First-principles data

Crystal  Space group  Theory  Adsorption energy of H by r2SCAN [eV]  Adsorption energy of Cl by r2SCAN [eV]  Adsorption energy of H less that of Cl by r2SCAN [eV]
tetragonal dimanganese boride(211) slab  I4/mcm, No. 140  r²SCAN  -0.76  -1.68  0.93